Simulation summary

AlV2C (space group P6_3/mmc), Ga substitutional on Al (Ga_{Al}) / r²SCAN / magnetic moment on the Ga atom 0 μB / relaxation volume ΔV_rel -0.4 Å3 / shortest Ga-V interatomic distance 2.72 Å / shortest Ga-Al interatomic distance 2.89 Å